Computed values

HISS run on N vacancy with added Cl near the interface of SiO2 on Si3N4, within non-crystalline SiO2, 1.1 Å from interface no. 1 (remark: one site in one model; shallow levels aren't counted) finished: energetically favored charge state with the Fermi level at the top of the valence band of amorphous Si3N4 = 2 e